When rhombohedral C2NbTa [R-3m] (at 5 GPa) is calculated with r2SCAN meta-GGA (remark: doubtful: it includes the strain energy of another functional's geometry), the enthalpy with the P-6m2 phase taken as zero is -186.6 meV/atom.

When B2 NiTi [Pm-3m] (at 7.5 GPa) is calculated with MEAM (force field), the enthalpy with the P-6m2 phase taken as zero is -416.0 meV/atom.

We ran WC on hexagonal InLiO2 [P-6m2] (at 4 GPa, started as P3m1) and found that its enthalpy with the P-6m2 phase taken as zero is 0.020 meV/atom.

When CoPt [Pm-3m] (at 4 GPa) is calculated with rSCAN (remark: doubtful: it includes the strain energy of another functional's geometry), the enthalpy with the P-6m2 phase taken as zero is 48.52 meV/atom.